Computed values

HSE predicts that tetragonal Ga4 Ge1 Sb2 Se1 (I-4) has a calculated direct gap Eg^dir of 0.82 eV and a calculated electronic band gap Eg with SOC included of 0.65 eV.

HSE predicts that Sn2MoO6 (Cmmm) has a calculated direct gap Eg^dir of 1.90 eV, a calculated electronic band gap Eg with SOC included of 1.86 eV and a density ρ of 6.71 g/cm³.

HSE gives SrTiTeO6 (P312) a calculated direct gap Eg^dir of 4.49 eV.

HSE predicts that rhombohedral Cl6 Mg1 Rb4 (R-3c) has a calculated direct gap Eg^dir of 6.26 eV and a calculated electronic band gap Eg with SOC included of 6.21 eV.

HSE gives tetragonal Ba1 O5 Pt1 Y2 (P4/mbm) a calculated direct gap Eg^dir of 4.09 eV and a calculated electronic band gap Eg with SOC included of 3.83 eV.

HSE predicts that monoclinic In1 Na5 S4 (P21/m) has a calculated direct gap Eg^dir of 3.07 eV.

r²SCAN+U+rVV10 gives ZnMnCl4 (R-3m) a calculated direct gap Eg^dir of 4.25 eV.

r²SCAN gives Ca2ZnO3 (Cmc21) a calculated direct gap Eg^dir of 3.14 eV.

HSE gives orthorhombic As1 In1 Se1 (Pbam) a calculated direct gap Eg^dir of 1.39 eV and a calculated electronic band gap Eg with SOC included of 1.23 eV.

HSE predicts that Ag2AlBSe4 (I-4) has a calculated direct gap Eg^dir of 2.45 eV.

HSE gives orthorhombic Al3 C3 Lu1 (Pbca) a calculated direct gap Eg^dir of 0.73 eV.

HSE gives tetragonal SmVO4 (I41/amd) (remark: 4f levels left out) a calculated direct gap Eg^dir of 4.51 eV.

HSE gives rhombohedral Er1 O1 Si1 (R-3m) (remark: 4f levels left out) a calculated direct gap Eg^dir of 1.63 eV and a calculated electronic band gap Eg with SOC included of 1.20 eV.

HSE predicts that cubic Ag1 Cl6 Rb2 Sc1 (Fm-3m) has a calculated direct gap Eg^dir of 4.88 eV.

PBE0 predicts that trigonal Br6 Ca1 Hf1 (P-31m) has a calculated direct gap Eg^dir of 4.77 eV, a calculated electronic band gap Eg with SOC included of 4.75 eV, a density ρ of 3.31 g/cm³ and a formation energy ΔEcp relative to the most competing phases of 18 meV/atom.

HSE gives monoclinic Ge1 Se3 Si1 (C2/m) a calculated direct gap Eg^dir of 1.57 eV.